Crystal  Space group  Theory  Bulk modulus [GPa]
Na3P3O6N3H3·H2O  C2, no. 5  r²SCAN  40
bismuth selenide BiSe2  C2/m, no. 12  r2SCAN+rVV10  32
MnPt2Cu intermetallic  I4/mmm, no. 139  r²SCAN  193
Ca3Pd2Zn7 intermetallic  R-3m, no. 166  r²SCAN  68
ScNiPtZn  I-4m2  r²SCAN  155
titanium bismuth nitride Ti6Bi2N  P-3m1, no. 164  r²SCAN  114
Pt8Al21  I41/a  r²SCAN  146
ordered TiNiRhGa0.5Al0.5  P-4m2, no. 115  r²SCAN  196